PBE run on NbN/AlN/GaN heterostructure at −0.45% strain with a 6-monolayer barrier and In in plane 4 of the channel (remark: planes in order from the GaN) finished: average barrier height = 1.67 eV, minimum rumpling of a nitride plane = 0.59 Å, depth of the channel electron gas = 8.03 Å